1. Ti3CN2 (I4/mmm), at the lattice parameters of Hf3CN2: GGA-PBEsol mean nearest-neighbour (NN) spacing 2.200 angstrom, avg. NN distance at the Ti site (6 neighbors) 2.266 angstrom